Computed values

We ran RPBE on r2SCAN geometries on one impact of a neutral 15 eV Ar atom on molybdenum (110) with 0.5 monolayer of adsorbed oxygen in threefold hollow sites, forming a (2×1) superstructure (incidence 0° from the normal, target 0.1 Å from the outermost atom, O, straight path 0.10 Å from O elevated 1.1 Å above the top and 1.65 Å from Mo at the top, T_slab = 0 K, at the projectile's maximum-force instant) (remark: not checked against measurements; one trajectory, not a mean) and found that its potential energy (relative to the slab at rest and the projectile far away) is 7.45 eV. When one impact of a neutral 50 eV Ar atom on Si0.5Ge0.5(100)-(2×1), with one Cl on each dimer atom (incident at 75° from the normal, on a line that passes 1.96 Å from Cl 2.0 Å above the top and 1.78 Å from Cl 1.9 Å above the top, slab at 0 K, at the moment of the greatest force on the projectile) is calculated with r2SCAN+rVV10 on r2SCAN geometries (remark: not checked against measurements; one trajectory, not a mean), the potential energy (relative to the slab at rest and the projectile far away) is 2.78 eV.